At the DFT-PBEsol level, LiSr₃IrO₆ [R3̄c] (+1% biaxial strain in the (0001) plane) shows a theoretical band gap E_g of 0.00 eV. According to DFT-PBEsol, α-CsPbI₃ has a theoretical band gap E_g of 1.42 eV.